Calculated properties

## AlH3 adsorbed on Al-terminated D023-ZrAl3(110)
detailed balance with unit sticking on RPBE//rev-vdW-DF2 results
remark: the same calculation in rev-vdW-DF2 missed its lab check on binding energies
log10 of the desorption rate constant in s⁻¹ (200 °C): -2.1
log10 of the desorption rate constant in s⁻¹ (300 °C): 1.1
log10 of the desorption rate constant in s⁻¹ (400 °C): 3.3

## titanium diboride [P6/mmm], structure type AlB$_2$, shear plane (0001), shear direction [1$\bar{1}$00], other σ$_{ij}$ = 0
r²SCAN results
distance between the Ti-B neighbours that the load stretches most (at 17.5% shear strain): 2.633 Å
distance between the Ti-B neighbours that the load stretches most (at 21% shear strain): 2.692 Å
distance between the Ti-B neighbours that the load stretches most (at 24.5% shear strain): 2.753 Å
distance between the Ti-B neighbours that the load stretches most (at 28% shear strain): 2.812 Å
distance between the Ti-B neighbours that the load stretches most (at 31.5% shear strain): 2.865 Å
distance between the Ti-B neighbours that the load stretches most (at 35% shear strain): 2.918 Å

## gaseous CoCl3, name: cobalt trichloride
binary-encounter-Bethe (BEB) theory on G0W0 levels//ωB97X-D3(BJ) results
remark: not checked against measurements
electron-impact ionization rate coefficient (Maxwellian electrons, kT = 2 eV): 1.9e-16 m³/s
electron-impact ionization rate coefficient (Maxwellian electrons, kT = 3 eV): 2e-15 m³/s
electron-impact ionization rate coefficient (Maxwellian electrons, kT = 5 eV): 1.5e-14 m³/s
electron-impact ionization rate coefficient (Maxwellian electrons, kT = 10 eV): 8.4e-14 m³/s

## gallium zinc oxide (amorphous, 1 Ga per 2 Zn), Zn atom (bonded to 4 O; 2.80 Å from the defect) at interstitial H (charge +1; as a hydroxyl; nearest metals Zn at 2.5 Å, Zn at 2.5 Å, Zn at 2.5 Å, Zn at 2.8 Å and Zn at 2.8 Å)
r²SCAN results
remark: such values missed their lab check; a learned potential made the glass
quadrupole coupling C_Q of ⁶⁷Zn: -15.9 MHz
field-gradient asymmetry η: 0.42

## amorphous phase of In-Ga-Zn-O with 1:4:1 cation stoichiometry, O atom (bonded to 1 In, 1 Ga and 1 Zn; 2.55 Å from the defect) at an O vacancy (charge 0; the missing O was bonded to 1 In, 1 Ga and 1 Zn; nearest metals Ga at 1.5 Å, In at 1.8 Å, Zn at 2.5 Å, Ga at 3.3 Å and Ga at 3.5 Å)
HSE06 on r2SCAN geometries results
remark: such values missed their lab check; a learned potential made the glass
quadrupole coupling C_Q of ¹⁷O: 4.99 MHz

## wet-etch reaction in which HF in water breaks the Si-Si bond of silicon modeled as a Si(OH)$_3$-Si(SiH$_3$)$_3$ cluster, 3 additional explicit H₂O, etchant at 1 mol L⁻¹, associative reaction path
ωB97M-V/SMD//B3LYP-D4 results
remark: this method missed its lab check
Gibbs energy barrier at 25 °C (largest rise from the reactants or any minimum reached first): 51.9 kJ/mol
log10 of the Eyring rate per bond in s⁻¹ (25 °C, 1 mol/L of etchant): 3.7
log10 of the second-order Eyring rate constant per bond in L mol⁻¹ s⁻¹ (25 °C, dilute limit): 3.7

## Au diffusion along the coincidence interface of Cu(111) with N-terminated WC-type TaN(0001), lattices matched 4:3 by surface cells, in-plane rotation 30°, TaN lattice strained to fit by -0.6% and -0.6%
r²SCAN results
remark: this method missed its lab check; an idealized interface
migration barrier of the pair of substitutional Au and a vacancy on Cu sites (along [-101]): 1.54 eV
migration barrier of the pair of substitutional Au and a vacancy on Cu sites (along [1-21]): 1.54 eV

## monoclinic hafnium(IV) oxide [P2$_1$/c], pair made of a F atom occupying an O lattice site and a Sc atom occupying a Hf lattice site, charge -1, spin 1/2, on the O site with 3 Hf at a mean 2.08 Å, about C1 symmetry, nucleus: Hf with 7 O at 2.07 to 2.24 Å, 3.22 Å from the atom with the most spin
DD-PBE0 on HSE06 geometries results
remark: hardly checked against measurements for such a metal; the orbital term is left out, and may be large; the isotropic part lacks core polarization
isotropic ¹⁷⁷Hf hyperfine coupling a: -17.5 MHz
axial ¹⁷⁷Hf hyperfine coupling b (A∥ = a + 2b): 5.80 MHz

## transition state of the gas-phase protolysis Zr(N(CH3)2)4 + N2H4 → Zr(N(CH3)2)3(NH2NH) + HN(CH3)2, singlet pathway
ωB97X-D3(BJ) results
Zr-N distance (breaking bond): 2.29 Å
Zr-N Mayer bond order (breaking bond): 0.51
H-N distance (breaking bond): 1.22 Å
H-N Mayer bond order (breaking bond): 0.54
Zr-N distance (forming bond): 2.36 Å
Zr-N Mayer bond order (forming bond): 0.67

## stibnite diantimony trisulfide, interstitial C atom, optimal growth conditions for doping, C at 0 eV on a chemical-potential scale where the pure element is 0
r2SCAN+rVV10 with HSE06 band edges results
remark: a lower state may be missing; not checked against measurements
formation energy with Fermi level at valence band top (charge +4): -0.14 eV
formation energy with Fermi level at valence band top (charge +3): 0.81 eV
formation energy with Fermi level at valence band top (charge +2): 1.12 eV
formation energy with Fermi level at valence band top (charge +1): 2.08 eV
formation energy with Fermi level at valence band top (charge 0): 3.25 eV
formation energy with Fermi level at valence band top (charge -1): 4.04 eV

## elemental silicon [Fd$\bar{3}$m], As on Si's site at the 90° Shockley partial, Burgers vector 1/6⟨112⟩, line along ⟨110⟩, glide plane (111), core structure: glide set, with the single-period reconstruction, one defect per 15.4 Å of line
r²SCAN results
distance from As to its nearest atom (at the core, charge +1): 2.36 Å
Löwdin charge of As (at the core, charge +1): 0.06 e
distance of its best site from the core's centre (charge +1): 3.7 Å
excess Voronoi volume of its best site in the clean core (charge +1): -6.1 %

## ordered Ga$_{0.875}$Al$_{0.125}$As [F$\bar{4}$3m], interstitial Mg atom, ordered alloy, chemical potentials referenced to the elemental phases
rev-vdW-DF2 with HSE06 band edges results
remark: a lower state may be missing; not checked against measurements
formation energy with Fermi level in mid gap: 1.29 eV
most stable charge with Fermi level in mid gap: 2 e